DFT results

- AgCu2Au in P3m1, #156: MACE-MPA-0 (machine-learned potential) frequency of the lowest Γ-point optical mode (negative values denote imaginary frequencies) 42.59 cm⁻¹
- Ba2ZrPbO6 in P4/mmm, #123: SevenNet-l3i5 (machine-learned potential) frequency of the lowest Γ-point optical mode (negative values denote imaginary frequencies) -46.27 cm⁻¹